DFT results

With PBEsol on r2SCAN geometries, we obtain for interstitially incorporated Rh in amorphous Sc2O3 (q = +2, midgap Fermi level, mean over the most stable site in each supercell) (remark: not checked against measurements; a learned potential made the glass) a solution energy (against bulk Rh) of 2.33 eV and a solution energy (against a free Rh atom) of -4.34 eV.
Calculations on an interstitial Pt atom (Pt_i) in zirconium carbide [No. 225] with PBEsol on r2SCAN geometries (remark: not checked against measurements; it pushes an atom of C off its site) yield a solution energy (against bulk Pt) of 5.83 eV.